Relaxed structures from a DFT study of these cases:
- an O vacancy with added NH near the interface of monoclinic HfO2(001) on amorphous SiO2
- an O vacancy near the interface of monoclinic HfO2(001) on amorphous SiO2

They can include metastable forms and reference structures, such as a clean host or a free molecule. Learned potentials proposed many of the starting structures, and made any amorphous part.

A periodic cell (HHf50NO177Si39, charge +3, net moment 1 μB), relaxed in r2SCAN:
268
Lattice="11.4649 0 0 0.1224 11.5557 0 0 0 26.6217" pbc="T T T"
O 0.522 4.081 0.049
O 10.508 1.84 0.106
O 2.845 8.646 0.089
O 7.938 8.832 0.129
O 3.42 11.312 0.055
O 1.147 6.741 0.202
O 6.175 4.167 0.281
O 2.764 2.276 0.487
O 9.645 5.303 0.521
O 0.552 9.334 0.467
O 7.368 0.325 0.669
O 5.428 7.015 0.763
Hf 5.471 11.397 0.808
Hf 3.514 6.777 0.948
Hf 9.982 8.991 0.983
Hf 0.799 2.242 1.206
Hf 7.78 4.474 1.225
Hf 9.22 0.78 1.433
Hf 4.741 3.214 1.351
Hf 2.356 10.083 1.542
Hf 0.132 5.577 1.573
O 3.603 4.884 1.733
Hf 6.824 7.95 1.674
O 1.174 0.307 1.771
O 8.29 2.632 1.766
O 5.877 9.7 1.895
O 10.636 7.352 2.004
O 5.506 1.43 2.328
O 10.156 10.671 2.418
O 0.918 3.756 2.544
O 7.75 6.143 2.457
O 3.282 8.371 2.569
O 10.788 1.73 2.723
O 8.618 8.657 2.73
O 3.919 10.995 2.664
O 6.308 3.999 2.804
O 1.694 6.269 2.809
O 3.581 2.842 3.217
O 10.332 5.106 3.224
O 8.145 0.533 3.26
O 1.26 9.735 3.291
O 5.898 7.57 3.505
Hf 7.156 2.279 3.676
Hf 2.634 4.607 3.684
Hf 9.503 6.962 3.713
Hf 4.844 9.329 3.731
Hf 0.341 11.551 3.668
Hf 3.976 1.048 4.022
Hf 10.87 3.348 4.149
Hf 1.781 7.914 4.141
Hf 8.672 10.282 4.105
Hf 6.33 5.67 4.162
O 1.955 0.778 4.394
O 8.863 3.028 4.484
O 4.331 5.386 4.461
O 6.658 10.025 4.455
O 11.234 7.556 4.569
O 5.87 1.304 5.016
O 1.323 3.622 5.093
O 8.231 5.92 5.111
O 10.559 10.539 5.066
O 3.66 8.236 5.161
O 11.162 1.458 5.325
O 4.359 10.712 5.32
O 6.611 3.77 5.371
O 2.071 6.066 5.406
O 8.953 8.382 5.378
O 3.606 2.022 5.907
O 8.284 11.299 5.928
O 10.507 4.375 5.951
O 1.38 8.936 5.965
O 5.969 6.575 6.054
Hf 1.602 1.73 6.279
Hf 8.487 4.055 6.333
Hf 10.856 8.616 6.349
Hf 6.283 10.959 6.282
Hf 3.943 6.355 6.36
Hf 9.912 0.414 6.71
Hf 5.333 2.744 6.699
Hf 3.123 9.649 6.748
Hf 0.78 5.055 6.771
Hf 7.706 7.345 6.781
O 2.114 11.417 7.026
O 8.984 2.238 7.125
O 4.363 4.521 7.119
O 6.717 9.123 7.099
O 11.323 6.847 7.237
O 6.224 1.046 7.649
O 1.664 3.35 7.702
O 10.898 10.272 7.675
O 8.582 5.653 7.762
O 4.011 7.943 7.774
O 0.104 1.297 7.941
O 4.786 10.521 7.925
O 7.025 3.631 7.98
O 2.448 5.914 8.034
O 9.362 8.199 8.04
O 8.848 0.091 8.529
O 4.316 2.442 8.543
O 11.166 4.709 8.629
O 2.059 9.312 8.606
O 6.679 7.046 8.693
Hf 7.925 1.883 8.896
Hf 3.338 4.193 8.946
Hf 5.687 8.814 8.935
Hf 1.087 11.119 8.875
Hf 10.239 6.514 9.061
Hf 4.722 0.602 9.27
Hf 0.157 2.889 9.355
Hf 7.118 5.206 9.41
Hf 2.501 7.503 9.424
Hf 9.396 9.839 9.359
O 2.708 0.316 9.604
O 7.412 9.561 9.727
O 5.097 4.922 9.846
O 9.64 2.447 9.888
O 0.513 7.13 9.944
O 6.611 0.855 10.253
O 2.037 3.15 10.281
O 11.289 10.102 10.268
O 8.975 5.392 10.389
O 4.412 7.755 10.414
O 0.451 0.992 10.53
O 7.336 3.321 10.526
O 5.171 10.239 10.515
O 2.812 5.595 10.626
O 9.65 7.949 10.75
O 4.335 1.599 11.077
O 8.997 10.977 11.148
O 2.105 8.737 11.213
O 11.276 3.836 11.284
Hf 2.332 1.196 11.492
O 6.726 6.137 11.543
Hf 9.221 3.674 11.594
Hf 4.735 5.916 11.623
Hf 7.083 10.508 11.594
Hf 11.497 8.335 11.694
Hf 6.143 2.224 11.783
Hf 10.616 0.092 11.856
Hf 3.977 9.438 11.937
Hf 1.602 4.532 11.964
O 2.976 11.039 12.19
Hf 8.384 7.077 12.406
O 7.49 8.802 12.401
O 5.001 3.883 12.475
O 1.533 7.131 12.558
O 9.656 1.721 12.813
O 2.547 2.882 12.831
O 11.011 9.937 12.783
O 7.223 0.7 12.877
O 7.624 3.115 13.041
O 0.805 0.684 13.108
O 9.421 5.006 13.085
O 4.099 7.695 13.066
O 5.418 10.541 13.113
O 3.248 5.412 13.222
O 10.482 7.201 13.204
Si 3.999 3.124 13.539
O 4.807 1.642 13.591
O 0.588 5.07 13.568
Si 2.776 6.909 13.621
Si 8.252 1.744 13.656
Si 10.624 5.702 13.939
O 1.645 9.782 14.232
Si 4.991 0.106 14.251
O 8.101 6.972 14.397
Si 0.819 11.229 14.361
N 10.613 11.01 14.777
O 3.85 3.543 15.046
O 3.77 11.259 15.014
O 2.314 7.369 15.099
O 8.166 1.704 15.274
O 6.088 0.246 15.408
O 10.508 5.438 15.535
Si 1.642 8.783 15.526
O 1.29 0.281 15.794
Si 8.165 7.565 15.877
O 11.538 8.644 15.94
O 8.907 9.052 15.872
Si 10.334 9.721 15.853
Si 6.849 1.411 16.228
Si 2.82 11.152 16.306
O 5.956 2.757 16.417
Si 4.568 3.612 16.486
O 6.692 7.772 16.458
O 2.484 9.589 16.658
O 4.745 5.187 16.767
O 8.941 6.714 17.03
Si 10.267 5.797 17.106
H 11.122 11.384 17.172
O 10.495 10.653 17.353
O 3.499 2.991 17.516
O 3.335 0.344 17.562
O 7.193 0.796 17.681
O 0.082 6.626 17.659
O 4.488 7.734 17.667
Si 6.002 8.321 17.8
O 6.263 9.913 17.805
Si 4.153 6.16 17.929
O 2.571 5.972 18.083
O 10.088 4.589 18.211
Si 3.079 1.718 18.396
Si 7.016 11.068 18.647
O 1.505 1.747 18.76
Si 1.193 6.369 18.805
Si 10.115 10.638 19.078
O 6.575 7.753 19.216
O 8.52 10.608 19.154
O 4.934 5.686 19.26
O 10.765 0.416 19.476
O 4.038 1.707 19.671
Si 10.719 4.384 19.729
O 1.403 7.708 19.674
O 10.826 9.364 19.725
O 0.664 5.181 19.76
Si 0.422 1.516 19.944
O 6.028 11.365 19.88
O 11.023 2.848 20.112
Si 6.095 6.462 20.07
O 7.354 5.5 20.321
O 1.831 10.16 20.447
Si 0.767 8.933 20.474
Si 4.879 0.775 20.684
O 9.771 4.925 20.92
O 1.216 1.006 21.269
O 5.885 1.713 21.511
O 5.426 6.832 21.507
O 3.85 11.538 21.547
Si 8.303 5.065 21.557
Si 2.248 11.236 21.609
O 5.205 4.185 21.977
O 0.453 8.572 22.022
O 7.747 3.638 22.152
Si 6.257 3.015 22.373
Si 5.009 5.686 22.571
O 8.261 6.241 22.703
O 1.767 10.587 23.036
O 3.519 5.806 23.116
Si 0.748 9.349 23.415
O 6.063 2.487 23.905
O 5.978 5.802 23.867
Si 7.347 6.611 24.009
O 10.823 9.86 24.048
O 7.009 8.165 24.313
O 10.066 0.723 24.351
O 11.2 2.997 24.406
O 1.703 4.646 24.368
O 8.276 10.363 24.484
O 3.535 1.424 24.559
Si 3.207 5.157 24.572
O 1.331 8.366 24.561
O 10.706 5.517 24.75
Si 9.775 10.786 24.824
Si 4.81 2.424 24.898
O 4.133 3.88 24.982
Si 0.316 4.362 25.056
Si 11.073 1.624 25.188
O 8.126 6.044 25.324
Si 7.264 9.409 25.324
O 1.108 1.053 25.623
O 3.423 6.22 25.716
Si 9.675 6.221 25.766
O 6.008 10.297 25.816
Si 2.737 1.091 25.928
O 10.131 7.734 26.002
Si 1.352 8.213 26.164
O 5.195 1.818 26.379
O 9.843 10.821 26.471

A periodic cell (HHf50NO177Si39, charge +3, net moment 1 μB), relaxed in r2SCAN:
268
Lattice="11.4649 0 0 0.1224 11.5557 0 0 0 26.6217" pbc="T T T"
O 10.503 1.852 0.118
O 0.526 4.096 0.056
O 2.844 8.663 0.095
O 7.935 8.839 0.14
O 3.422 11.331 0.071
O 1.147 6.763 0.204
O 6.178 4.184 0.304
O 2.769 2.295 0.503
O 9.632 5.311 0.521
O 0.548 9.349 0.471
O 7.367 0.342 0.667
O 5.425 7.044 0.759
Hf 5.473 11.405 0.811
Hf 3.514 6.79 0.939
Hf 9.982 8.997 0.985
Hf 0.798 2.253 1.211
Hf 7.783 4.479 1.247
Hf 9.216 0.785 1.439
Hf 4.736 3.222 1.359
Hf 2.352 10.093 1.547
Hf 0.129 5.59 1.572
Hf 6.821 7.961 1.684
O 1.177 0.321 1.789
O 8.284 2.633 1.786
O 3.611 4.903 1.751
O 5.889 9.719 1.925
O 10.63 7.358 2.017
O 5.5 1.439 2.343
O 10.15 10.679 2.429
O 7.745 6.152 2.475
O 0.911 3.767 2.552
O 3.277 8.38 2.58
O 10.785 1.736 2.735
O 8.616 8.661 2.748
O 3.913 10.997 2.683
O 6.306 4.003 2.828
O 1.684 6.273 2.819
O 3.564 2.843 3.219
O 10.32 5.107 3.227
O 8.131 0.529 3.272
O 1.242 9.735 3.282
O 5.878 7.565 3.508
Hf 7.148 2.279 3.691
Hf 2.63 4.614 3.69
Hf 9.498 6.962 3.724
Hf 4.838 9.332 3.745
Hf 0.335 11.553 3.672
Hf 3.972 1.054 4.032
Hf 1.777 7.924 4.139
Hf 8.664 10.285 4.116
Hf 10.864 3.354 4.154
Hf 6.323 5.675 4.18
O 1.952 0.76 4.422
O 8.857 3.029 4.502
O 4.327 5.375 4.495
O 6.657 9.995 4.497
O 11.231 7.551 4.582
O 5.864 1.3 5.038
O 1.316 3.627 5.103
O 8.224 5.915 5.135
O 10.546 10.541 5.077
O 3.652 8.234 5.181
O 11.155 1.454 5.337
O 4.362 10.714 5.339
O 6.602 3.767 5.396
O 2.067 6.074 5.42
O 8.953 8.375 5.405
O 3.597 2.05 5.901
O 1.366 8.984 5.931
O 8.275 11.302 5.942
O 10.501 4.374 5.966
O 5.965 6.598 6.07
Hf 1.597 1.73 6.287
Hf 8.481 4.051 6.348
Hf 6.28 10.946 6.304
Hf 3.936 6.356 6.379
Hf 10.857 8.616 6.353
Hf 9.908 0.405 6.718
Hf 5.32 2.737 6.717
Hf 0.78 5.06 6.777
Hf 7.708 7.337 6.81
Hf 3.106 9.649 6.759
O 8.968 2.218 7.133
O 2.165 11.453 7.091
O 4.375 4.524 7.155
O 11.322 6.852 7.245
O 6.751 9.133 7.173
O 6.211 1.039 7.681
O 1.652 3.354 7.718
O 10.891 10.27 7.688
O 8.583 5.644 7.796
O 4.02 7.952 7.804
O 0.1 1.283 7.939
O 7.017 3.615 8
O 4.79 10.505 7.954
O 2.455 5.928 8.051
O 9.364 8.191 8.075
O 4.252 2.396 8.547
O 2.002 9.281 8.531
O 8.82 0.056 8.557
O 11.163 4.715 8.631
O 6.656 7.018 8.712
Hf 7.912 1.863 8.892
Hf 1.065 11.094 8.893
Hf 3.331 4.204 8.958
Hf 5.665 8.787 8.967
Hf 10.256 6.512 9.069
Hf 4.714 0.58 9.291
Hf 0.14 2.885 9.347
Hf 7.103 5.188 9.442
Hf 9.414 9.822 9.398
Hf 2.509 7.548 9.463
O 2.72 0.159 9.749
O 9.63 2.478 9.836
O 7.417 9.46 9.842
O 5.1 4.856 9.87
O 0.548 7.134 9.936
O 6.606 0.785 10.289
O 2.036 3.114 10.304
O 11.269 10.096 10.278
O 0.409 0.983 10.51
O 7.345 3.262 10.539
O 8.97 5.41 10.453
O 4.429 7.736 10.459
O 2.84 5.56 10.632
O 5.127 10.221 10.558
O 9.702 7.908 10.778
O 4.341 1.585 11.09
O 2.157 8.921 11.159
O 8.993 10.924 11.204
O 11.276 3.855 11.256
Hf 2.3 1.306 11.398
O 6.72 6.044 11.518
Hf 9.246 3.591 11.597
Hf 7.049 10.563 11.585
Hf 4.718 5.859 11.652
Hf 0.144 8.247 11.742
Hf 6.163 2.209 11.828
Hf 1.575 4.572 12.049
Hf 3.893 9.384 11.96
Hf 10.753 11.514 11.958
O 7.471 8.658 12.216
Hf 8.503 6.867 12.28
O 5.02 3.808 12.527
O 1.505 6.857 12.537
O 3.143 11.252 12.64
O 9.688 1.745 12.772
O 2.568 2.857 12.842
O 11.116 9.818 12.812
O 7.272 0.694 12.904
O 0.863 0.646 12.967
O 4.039 7.665 13.044
O 7.639 3.088 13.057
O 9.364 4.961 13.095
O 5.578 10.468 13.111
O 10.52 7.058 13.177
O 3.293 5.358 13.276
Si 4.013 3.031 13.582
Si 2.719 6.841 13.614
O 4.811 1.534 13.664
Si 8.314 1.737 13.685
O 0.498 4.759 13.662
Si 1.954 11.211 13.792
Si 10.626 5.579 13.956
O 1.944 9.583 14.001
O 7.974 7.049 14.221
Si 5.18 -0.001 14.3
N 10.281 11.281 14.744
H 10.814 0.434 15.092
O 3.865 3.483 15.072
O 2.218 7.313 15.085
O 4.186 10.801 15.188
O 1.842 0.292 15.29
O 8.271 1.788 15.309
O 6.292 0.284 15.401
Si 1.594 8.781 15.417
O 10.434 5.416 15.54
O 8.851 9.145 15.498
O 11.472 8.857 15.608
Si 8.126 7.703 15.703
Si 10.227 9.892 15.835
Si 6.95 1.471 16.273
O 6.671 7.883 16.343
Si 3.017 11.041 16.279
O 6.017 2.799 16.41
Si 4.605 3.62 16.497
O 2.352 9.593 16.603
O 4.734 5.207 16.738
O 8.94 6.897 16.866
Si 10.213 5.921 17.066
O 10.28 10.438 17.344
O 3.361 0.332 17.532
O 3.555 2.985 17.53
O 11.526 6.739 17.569
O 4.503 7.772 17.607
O 7.206 0.852 17.736
Si 6.02 8.363 17.739
O 6.286 9.953 17.806
Si 4.135 6.205 17.884
O 2.547 6.047 18.018
O 9.98 4.751 18.191
Si 3.069 1.708 18.371
O 1.491 1.743 18.66
Si 1.161 6.445 18.735
Si 7.028 11.098 18.692
Si 10.087 10.621 18.947
O 6.597 7.732 19.131
O 4.898 5.724 19.224
O 8.489 10.658 19.252
O 10.735 0.414 19.37
O 1.372 7.75 19.645
O 3.983 1.698 19.675
Si 10.68 4.431 19.66
O 0.62 5.236 19.657
Si 0.365 1.512 19.816
O 10.787 9.403 19.754
O 10.996 2.88 19.946
O 5.97 11.373 19.88
Si 6.087 6.475 20.021
O 7.335 5.5 20.29
O 1.817 10.176 20.439
Si 0.723 8.971 20.455
Si 4.832 0.781 20.692
O 9.761 4.919 20.901
O 1.164 1.046 21.171
O 5.842 1.728 21.508
Si 8.29 5.069 21.524
O 5.426 6.85 21.465
O 3.673 0.018 21.569
Si 2.184 11.287 21.575
O 5.191 4.207 21.967
O 0.455 8.583 22.017
O 7.727 3.648 22.131
Si 6.237 3.029 22.357
Si 5.006 5.715 22.541
O 8.255 6.249 22.672
O 1.683 10.664 23.016
O 3.521 5.83 23.109
Si 0.722 9.382 23.396
O 5.972 5.837 23.841
O 6.058 2.507 23.898
Si 7.353 6.625 23.981
O 10.785 9.847 24.055
O 7.027 8.18 24.308
O 10.073 0.73 24.363
O 11.206 3.007 24.417
O 1.713 4.657 24.371
O 8.253 10.4 24.509
O 3.534 1.444 24.572
Si 3.217 5.174 24.561
O 1.333 8.419 24.558
O 10.716 5.529 24.757
Si 9.763 10.797 24.828
Si 4.814 2.442 24.899
O 4.14 3.9 24.991
Si 0.325 4.374 25.058
Si 11.074 1.635 25.199
O 8.13 6.05 25.295
Si 7.259 9.415 25.331
O 1.109 1.076 25.653
O 3.423 6.234 25.713
Si 9.669 6.226 25.761
O 5.994 10.285 25.838
Si 2.741 1.111 25.94
O 10.127 7.736 26.016
Si 1.351 8.236 26.156
O 5.2 1.834 26.384
O 9.837 10.83 26.482

A periodic cell (HHf50NO177Si39, charge +4), relaxed in r2SCAN:
268
Lattice="11.4649 0 0 0.1224 11.5557 0 0 0 26.6217" pbc="T T T"
O 10.511 1.817 0.12
O 0.536 4.066 0.055
O 2.892 8.62 0.091
O 7.959 8.816 0.107
O 3.466 11.311 0.081
O 1.164 6.726 0.181
O 6.198 4.133 0.293
O 2.811 2.282 0.516
O 9.664 5.299 0.513
O 0.604 9.309 0.488
O 7.472 0.249 0.637
Hf 5.688 11.389 0.692
O 5.448 6.988 0.779
Hf 3.535 6.773 1.011
Hf 10.017 8.998 0.979
Hf 0.811 2.221 1.214
Hf 7.805 4.473 1.236
Hf 9.161 0.765 1.411
Hf 4.757 3.174 1.375
Hf 2.432 10.093 1.535
Hf 0.147 5.561 1.57
Hf 6.849 7.965 1.662
O 1.219 0.301 1.785
O 8.344 2.668 1.825
O 3.653 4.872 1.765
O 5.898 9.711 1.899
O 10.672 7.344 2.011
O 5.514 1.439 2.372
O 10.17 10.672 2.431
O 0.946 3.767 2.543
O 7.781 6.152 2.456
O 3.327 8.359 2.573
O 8.641 8.657 2.73
O 10.85 1.732 2.751
O 6.336 4.01 2.821
O 1.738 6.275 2.78
O 3.901 10.961 2.761
O 3.575 2.832 3.234
O 10.344 5.09 3.218
O 8.172 0.537 3.295
O 1.274 9.72 3.267
O 5.927 7.57 3.498
Hf 7.18 2.276 3.676
Hf 2.661 4.601 3.674
Hf 9.533 6.957 3.701
Hf 4.883 9.342 3.735
Hf 0.372 11.54 3.655
Hf 4.014 1.038 4.018
Hf 10.9 3.335 4.141
Hf 1.806 7.925 4.113
Hf 8.719 10.291 4.106
Hf 6.362 5.675 4.15
O 1.98 0.757 4.426
O 8.9 2.986 4.545
O 4.362 5.383 4.472
O 6.708 10.019 4.476
O 11.266 7.539 4.581
O 5.905 1.3 5.05
O 1.346 3.613 5.1
O 8.258 5.914 5.111
O 10.603 10.526 5.104
O 3.684 8.233 5.16
O 4.413 10.71 5.348
O 11.187 1.449 5.356
O 6.647 3.77 5.384
O 2.096 6.063 5.394
O 8.995 8.381 5.383
O 3.639 2.033 5.912
O 10.538 4.402 5.937
O 1.408 8.974 5.923
O 8.338 11.328 5.954
O 5.999 6.596 6.05
Hf 1.64 1.718 6.267
Hf 8.534 4.043 6.324
Hf 3.975 6.358 6.335
Hf 10.902 8.624 6.335
Hf 6.335 10.966 6.277
Hf 9.969 0.403 6.744
Hf 5.365 2.745 6.692
Hf 0.817 5.054 6.74
Hf 3.155 9.647 6.726
Hf 7.737 7.354 6.754
O 4.415 4.53 7.124
O 6.781 9.137 7.116
O 2.18 11.43 7.08
O 11.37 6.85 7.244
O 9.117 2.274 7.26
O 6.307 1.06 7.685
O 1.689 3.358 7.708
O 8.622 5.668 7.745
O 4.063 7.959 7.775
O 10.948 10.255 7.757
O 4.845 10.53 7.929
O 0.158 1.275 7.962
O 7.075 3.622 7.984
O 2.491 5.924 8.018
O 9.397 8.202 8.054
O 4.333 2.427 8.535
O 2.037 9.269 8.512
O 8.894 0.065 8.583
O 11.145 4.678 8.595
O 6.726 7.052 8.685
Hf 7.947 1.85 8.906
Hf 3.387 4.213 8.932
Hf 5.751 8.828 8.932
Hf 1.155 11.079 8.89
Hf 10.248 6.495 8.997
Hf 4.783 0.596 9.256
Hf 0.242 2.895 9.317
Hf 7.155 5.211 9.368
Hf 2.619 7.532 9.393
Hf 9.445 9.801 9.417
O 2.795 0.21 9.667
O 5.166 4.906 9.84
O 7.46 9.562 9.778
O 0.57 7.088 9.934
O 9.694 2.118 10.229
O 6.64 0.852 10.282
O 2.055 3.195 10.262
O 9.01 5.382 10.338
O 4.487 7.754 10.387
O 0.573 1.042 10.462
O 7.43 3.317 10.513
O 11.305 10.149 10.501
O 5.194 10.249 10.528
O 2.891 5.602 10.592
O 9.737 7.938 10.753
O 4.37 1.634 11.046
O 2.169 8.856 11.067
O 11.261 3.881 11.216
O 9.027 10.95 11.209
Hf 2.415 1.213 11.451
O 6.786 6.176 11.543
Hf 0.229 8.213 11.535
Hf 10.404 0.588 11.586
Hf 9.224 3.773 11.627
Hf 4.782 5.933 11.585
Hf 7.072 10.536 11.633
Hf 6.16 2.277 11.772
Hf 3.889 9.49 11.883
Hf 1.571 4.6 11.961
O 5.015 3.917 12.424
O 1.52 6.851 12.445
Hf 8.42 7.127 12.413
O 7.549 8.856 12.448
O 2.975 11.139 12.381
O 2.537 2.895 12.803
O 7.266 0.806 12.873
O 0.533 0.534 12.958
O 9.661 1.946 12.973
O 4.002 7.741 13.008
O 7.568 3.244 13.078
O 9.415 5.157 13.061
O 5.442 10.608 13.094
O 3.318 5.362 13.231
O 10.593 7.303 13.229
Si 3.982 3.221 13.507
Si 2.733 6.844 13.516
O 4.825 1.723 13.555
O 0.498 4.871 13.595
Si 8.196 1.891 13.715
O 9.712 10.904 13.727
Si 10.675 5.756 13.934
O 1.383 9.611 14.003
Si 4.974 0.186 14.196
Si 0.832 11.156 14.212
O 8.103 7.024 14.403
N 10.575 10.701 14.629
O 3.712 11.361 14.923
O 3.844 3.549 15.039
O 2.199 7.287 14.987
O 8.111 1.759 15.326
O 6.025 0.293 15.405
Si 1.593 8.704 15.402
O 10.513 5.561 15.533
O 1.2 0.144 15.66
Si 8.069 7.496 15.916
O 11.551 8.676 16.015
O 8.846 8.988 16.047
Si 10.267 9.613 16.041
Si 2.8 11.131 16.205
Si 6.784 1.429 16.265
O 6.588 7.742 16.444
O 2.535 9.54 16.404
O 5.893 2.763 16.493
Si 4.495 3.606 16.505
O 4.67 5.171 16.817
Si 10.198 5.784 17.111
O 8.798 6.591 17.05
H 11.095 11.381 17.227
O 10.435 10.674 17.378
O 3.197 0.296 17.511
O 3.385 2.944 17.472
O 7.15 0.764 17.69
O 11.395 6.695 17.725
O 4.389 7.74 17.654
Si 5.908 8.309 17.792
O 6.2 9.898 17.784
Si 4.045 6.17 17.939
O 2.452 5.993 18.002
O 10.096 4.522 18.153
Si 2.98 1.676 18.364
O 1.409 1.684 18.737
Si 6.947 11.039 18.652
Si 1.111 6.393 18.795
O 6.484 7.743 19.201
O 8.451 10.568 19.168
Si 10.039 10.631 19.168
O 4.779 5.731 19.305
O 10.676 0.417 19.527
O 3.964 1.642 19.611
O 1.386 7.731 19.642
Si 10.686 4.371 19.697
O 0.62 5.188 19.743
O 10.786 9.353 19.748
O 5.963 11.334 19.881
Si 0.365 1.506 19.969
O 10.993 2.85 20.123
Si 6 6.463 20.077
O 7.256 5.483 20.277
O 1.782 10.181 20.437
Si 0.751 8.928 20.482
Si 4.817 0.765 20.668
O 9.697 4.937 20.828
O 1.177 1.012 21.28
O 5.813 1.744 21.448
Si 8.24 5.051 21.491
O 5.396 6.851 21.531
Si 2.205 11.238 21.62
O 3.803 11.543 21.553
O 5.173 4.208 21.996
O 0.479 8.524 22.018
O 7.711 3.615 22.08
Si 6.219 3.017 22.34
Si 4.999 5.707 22.606
O 8.24 6.212 22.642
O 1.731 10.578 23.034
O 3.516 5.836 23.168
Si 0.741 9.316 23.414
O 6.064 2.46 23.863
O 5.989 5.814 23.882
Si 7.381 6.597 23.978
O 10.784 9.788 23.989
O 10.138 0.677 24.339
O 7.099 8.159 24.255
O 11.194 2.975 24.421
O 1.724 4.585 24.373
O 8.285 10.398 24.507
O 3.555 1.423 24.585
Si 3.211 5.127 24.594
O 1.354 8.365 24.566
O 10.747 5.512 24.745
Si 9.808 10.752 24.819
Si 4.84 2.414 24.893
O 4.176 3.878 24.978
Si 0.326 4.333 25.061
Si 11.093 1.599 25.21
O 8.168 6.021 25.28
Si 7.281 9.393 25.294
O 1.141 1.078 25.672
O 5.958 10.187 25.739
O 3.394 6.168 25.773
Si 9.704 6.21 25.755
Si 2.777 1.085 25.968
O 10.158 7.72 26.007
Si 1.397 8.207 26.168
O 5.257 1.811 26.366
O 9.967 10.758 26.447
